Computed values

formula, space group, method, result
ScAu₂, No. 139, r2SCAN, volume 18.3 Å³/atom
ordered AgIn₀.₅Ga₀.₅Te₂, No. 82, r2SCAN, energy of formation -0.36 eV/atom
Cs₁₂Rb, No. 204, r2SCAN, density 1.75 g/cm³; energy above competing phases 25 meV/atom; cohesive energy 0.67 eV/atom; states at Fermi level 1.19 per eV per atom
AcHgIn, No. 12, r2SCAN, shear modulus 28 GPa; Young's modulus 71 GPa
Rb₂AgVS₄, No. 70, r2SCAN, energy of formation -1.14 eV/atom
CrB-type ZrAl, -, r2SCAN, width of the hyperbolic range of photon energy 0.00 eV; chroma C* 3; lightness L* 74; redness a* 2; yellowness b* 2; least plasma energy over polarisations 3.31 eV
Zr₆PdBi₂, No. 189, "the Boltzmann equation for a metal (r2SCAN, scaled by Ziman's formula, with PBEsol's spin-orbit correction)", "phonon-limited resistivity at 77 K by Ziman's formula in r2SCAN, with any correction for spin-orbit coupling 9.47 μΩ cm"
Cu₂MgIn₂S₅, No. 8, r2SCAN+rVV10, bulk modulus 73 GPa
RbK₂Ag₃As₂, No. 166, "strained cells' levels (r2SCAN, without spin-orbit coupling)", holes' deformation potential 1.5 eV
Fe₂Si (diiron silicide), No. 164, r2SCAN+DMFT at 600 K with a fixed double counting, resistivity's change with a tenth of the assumed scattering rate 11 %; paramagnet's power factor at 600 K by DMFT 3.0 μW/(cm K²); electrons' thermal conductivity at 600 K by DMFT 6.82 W/(m K)
CuInTeS, No. 24, HSE06+D3, energy of formation -0.43 eV/atom
MgGa₂Se₂S₂, No. 166, TASK, theoretical excess of the least direct gap over the band gap in TASK 0.00 eV
ZnTiN2, Pna21, r2SCAN, net moment 0.00 μB/atom
Y₂CuGe₄O₁₂, No. 2, HSE06, theoretical band gap 4.29 eV
Dy₄Te₃S₄, No. 12, r2SCAN+D4, density 6.40 g/cm³; energy above competing phases -3 meV/atom
IrGa₂, No. 225, r2SCAN+rVV10, width of the hyperbolic range of photon energy 0.00 eV; chroma C* 7; lightness L* 81; redness a* 3; yellowness b* 6; least plasma energy over polarisations 7.73 eV